First-principles data

crystal, space group, system, method, result
TlGaSTe, "P3m1, no. 156", "+3% biaxial strain in (0001), no Poisson relaxation", HSE06+D3(BJ), density of states within about 0.2 eV of the Fermi energy 0.041 states/eV per atom
Mn2Co3Si, "P63/mmc, no. 194", -, PBEsol, volume per atom 11.3 Å^3/atom
CsCdAlP2, "C2/m, no. 12", -, PBEsol, formation energy from the elements -0.38 eV atom⁻¹
ReWCr10, "P-1, no. 2", "+3% biaxial strain in (001), no Poisson relaxation", HSE06, calculated electronic band gap 0.00 eV